Simulation summary

* LiMgCuBe3 [R3m]: r²SCAN phonon-limited resistivity at room temperature along the most conductive direction (r2SCAN) 7.46 μΩ-cm, ρ_max/ρ_min over crystal directions in r2SCAN 1.14, phonon-limited resistivity at 77 K from the Ziman formula (r2SCAN) 0.42 μΩ-cm, temperature coefficient of resistivity (TCR) due to electron-phonon scattering at room temperature 0.48 % per K, Drude relaxation time at room temperature (r2SCAN) 17.9 fs, intraband plasma energy at the r2SCAN level 5.80 eV